When CdGaAlSe4 (space group I-4) is calculated with SevenNet-0 (machine-learned potential), the lowest Γ-point phonon frequency excluding acoustic modes (imaginary reported as negative) is 58.21 cm^-1. When RuSi2 (space group Fm-3m) is calculated with rSCAN (remark: without LO-TO splitting), the highest-frequency Γ mode without LO–TO splitting is 261 cm^-1. When ordered In0.25Ga0.75Se (space group Cm) (biaxial ε_∥ = +0.8%, (100) plane) is calculated with HSE06@PBE, the calculated minimum direct energy gap is 1.206 eV. We ran GFN1-xTB (tight binding) on rock-salt PbSe (space group Fm-3m) (+2% biaxial strain in the (111) plane, other dimensions held) and found that its strain-induced change in total energy is 12.89 meV/atom and its direction-averaged in-plane stress σ_ip (positive for tension) is 3.806 GPa. We ran DFT (PBEsol) on K2ZrWO6 (space group P4/mmm) (-2.4% biaxial strain parallel to (100), zero out-of-plane strain) and found that its mean nearest-neighbor separation is 2.093 angstrom, its shortest center-to-vertex distance in the O coordination polyhedron is 1.847 angstrom and its maximum first-shell O–neighbour separation r_max is 2.010 angstrom. When Cd6SSe2Te3 (space group C2/m) is calculated with DFT (PBEsol), the formation energy per atom is -0.35 eV/atom. When TaMnB2 (space group Amm2) (biaxial ε_∥ = +1.5%, (010) plane) is calculated with DFT (PBEsol), the maximum first-shell B–neighbour separation r_max is 1.816 angstrom and the out-of-plane strain normal to (010) is -1.109 %. When ordered Zr0.25Ti0.75Si (space group Pmm2) is calculated with DFT (PBE), the lattice constant a is 3.681 angstrom, the unit-cell parameter b is 7.495 angstrom, the c-axis lattice parameter is 4.578 angstrom, the calculated density is 4.565 g/cm3 and the mean nearest-neighbor separation is 2.620 angstrom.